[GGA-PBEsol] BeHg2Se3 (Cmc21): calculated band gap = 0.31 eV